DFT results

bare Pt(111), Si atom (in SiH2; bonded to 2 H, and to 2 Pt of the surface) of the adsorbed product of the step SiH2Cl* → SiH2* + Cl* (earlier: SiH2Cl2 dissociates at its bond to Cl), coverage 0.94 per nm² | r²SCAN on r²SCAN+rVV10 geometries (remark: the program warned about the relaxation's electronic state; the product may have lower forms) | Bader atomic charge q(Si) in the electronic ground state: 2.31 e | Q_Bader of Si (final state, incl. core-hole charge): 1.06 e | adsorbate's uptake of Bader electrons in response to core ionisation (overstates the charge transfer): 1.64